SrCuMnSe3 in P2_1/m, neutral Se vacancy (VSe) (next to 3 Mn), 24-atom supercell, referenced to the pure elements; GGA-PBEsol; defect formation energy: 1.44 eV
Zr4RuAlC2 in P-6m2, Ge dopant on a C site (GeC), on 1 of 8 sublattice sites; MS1; density of states within about 0.4 eV of the Fermi level: 0.535 states/eV per atom
Hf3Zr3C4N2 in P-3m1, B dopant on a N site (BN), on 1 of 6 sublattice sites; MACE-MPA-0 (machine-learned potential); substitution energy: 3.00 eV
Ba2HfZrSn4O14 in C2; SG4; mean electron mass: 0.41 m_e
Pt5NiGe4 in Amm2; GGA-PBEsol; volume: 15.5 Å³/atom
Ga4TeS3 in Cm, sheet, 1 layer; rVV10 (remark: doubtful); ionization energy: 5.35 eV
RuPt2CuAl2 in P-4m2, neutral Ru vacancy (VRu), supercell size: 24 atoms; EV93; density of states within about 0.4 eV of the Fermi level: 0.711 states/eV per atom
Na3Ba3As2Bi, (10-10)-cut slab, thickness t ≈ 7 Å (ordered-cell indices), Sr substitution at the outermost Ba sites; HSE; calculated smallest direct gap: 0.472 eV
Ni2Pt2Ag5 in Immm; HSE; calculated band gap: 0.00 eV
BaMg2 in P63/mmc, neutral Mg vacancy (6-fold site), 36-atom cell; SCAN; density of states within about 0.4 eV of the Fermi level: 0.805 states/eV per atom
Zn3HgS2Se2 in C2; HSE; calculated band gap: 2.05 eV
MgSc2B6 in P6/mmm; HSE03; volume: 9.8 Å³/atom
YAuO(100) surface in P4/nmm, d_slab = 5.7 Å; r²SCAN; ionization energy: 3.74 eV
BaPtAl2(001) surface in Cmcm, d_slab = 14.6 Å; r²SCAN+SOC; surface energy: 1.01 J/m2
Zr6C2N(101) surface in P4_2/mnm, d_slab = 9.5 Å; HISS; density of states within about 0.2 eV of the Fermi level: 0.413 states/eV per atom
Pt2S2SeTe in Cm; r²SCAN+D3(BJ); lattice constant a: 12.32 Å; lattice constant b: 3.710 Å; lattice constant c: 12.43 Å
Sc2NiGa, (110)-cut slab, thickness t ≈ 9 Å (ordered-cell indices), Cu substitution at the outermost Ni sites; HSE; density of states within about 0.2 eV of the Fermi level: 0.606 states/eV per atom
HfNb2Sn in P2_1/m; HSE12; calculated band gap: 0.00 eV
KAsF6(001) surface in C2/m, d_slab = 12.6 Å; HSE; calculated band gap: 8.33 eV
Hf2ZnIn, (110) film, about 8 Å thick, with Al for the outermost In; v2-sregTM; density of states within about 0.2 eV of the Fermi level: 0.912 states/eV per atom
Pt2Fe3Si2 in C2/m; r²SCAN+rVV10 (remark: doubtful: it includes the strain energy of another functional's geometry); energy of formation: -0.34 eV/atom
CdHg5STe5 in Cm, Al dopant on a Hg site (AlHg) (site 5 of 5), on 1 of 15 sublattice sites; r²SCAN; lattice constant a: 15.09 Å; lattice constant b: 4.601 Å; lattice constant c: 12.85 Å; mean distance from the doped site to its 4 nearest neighbours: 2.655 Å; change in volume per atom: -0.410 %
H4CoO2Br2 in C2/m; DFT-LDA; largest spin moment on one atom: 2.509 μB
RuH(110) surface in Fm-3m, d_slab = 11.2 Å; HSE; density of states within about 0.2 eV of the Fermi level: 0.495 states/eV per atom
ZrIr2Cu in P4/mmm, neutral Zr vacancy (VZr), 32-atom supercell, referenced to the pure elements; GGA-PBEsol; defect formation energy: 5.42 eV
A15 Mo3Al in Pm-3n, In substituting for Al, 25% In; r²SCAN; density of states within about 0.4 eV of the Fermi level: 0.448 states/eV per atom
RhAuSn2(11-20) surface in P-3m1, d_slab = 10.4 Å; r²SCAN; work function: 4.57 eV
Ca4Mg2Co3Rh in C2; HISS; calculated band gap: 0.00 eV
CaNi2P4 in Fddd, (010) surface, 9.2 Å film; r²SCAN+rVV10; surface energy: 1.28 J/m2
MgCdZnO3 in P6_3mc, neutral Cd vacancy (VCd), supercell size: 48 atoms; PBEsol+SOC (remark: doubtful: the moment doesn't fit the electron count, so bands are partly filled on this k-mesh); net spin moment of the cell: 1.725 μB; largest spin moment on one atom: 0.359 μB; largest orbital moment on one atom, in size: 0.004 μB
WSnS4 in Pmmn, two-dimensional crystal, 3L; r²SCAN+rVV10+SOC; density of states within about 0.2 eV of the Fermi level: 0.254 states/eV per atom
Ag7Cu2 in C2/m, neutral interstitial Ag (Ag_i), 36-site supercell, μ_Cu at the Cu-rich limit; MACE-MPA-0 (machine-learned potential); defect formation energy: 1.50 eV